surface reaction cyclo[CH(SiI)CHCHCHCH]* → cyclo[CH(Si)CHCHCHCH]* + I* over the Si-terminated (210) facet of HfSi (axes b < c < a) / rev-vdW-DF2 / transition-state I–Si bond length for the bond being broken: 3.81 Å / magnitude of the TS imaginary frequency with the slab atoms held fixed: 28 1/cm / net Bader charge of the adsorbate at the transition state: -0.84 e / ZPE difference between transition state and initial state: -0.01 eV